Q: What does DD-r2SCAN + one-dimensional multiphonon theory with HSE06 coupling give for S(O) in tetragonal rutile tin dioxide (total magnetic moment 1 μB for q = +1 and 0 μB for q = 0) (remark: one charge is never the lowest (negative U); such values missed their lab check badly, and real capture can be far faster)?
A: The direct multiphonon hole capture cross-section at room temperature, charge state 0 is 2.6e-16 cm².

Q: What does r2SCAN + one-dimensional multiphonon theory with HSE06 coupling give for Te(O) in wurtzite zinc oxide [P6_3mc, #186] (total magnetic moment 0 μB for q = +2 and 1 μB for q = +1) (remark: one vibration describes it poorly; one charge would lose its carrier to a band; from an extrapolated curve; other routes probably dominate; such values missed their lab check badly, and real capture can be far faster)?
A: The direct nonradiative multiphonon electron capture cross section at room temperature, initial charge state +2 is 7.6e-16 cm².

Task: estimate the HISS + one-dimensional multiphonon theory with HSE06 coupling result for the (Ge(Si)–Vac(Si)) defect complex in 4H-silicon carbide (both on k sites of Si, spin moment 2 μB in charge state -2 and 1 μB in charge state -3) (remark: the spin is unsure; the pair isn't bound at some charges; from an extrapolated curve; such values missed their lab check badly, and real capture can be far faster).
Answer: direct nonradiative multiphonon electron capture cross section at room temperature, initial charge state -2 7.5e-21 cm²

Task: estimate the DD-r2SCAN + one-dimensional multiphonon theory with HSE06 coupling result for B(Be) in wurtzite beryllium oxide (total magnetic moment 0 μB for q = +1 and 1 μB for q = 0) (remark: one charge is never the lowest (negative U); one vibration describes it poorly; from an extrapolated curve; other routes probably dominate; such values missed their lab check badly, and real capture can be far faster).
Answer: direct nonradiative multiphonon electron capture cross section at room temperature, initial charge state +1 5.5e-16 cm²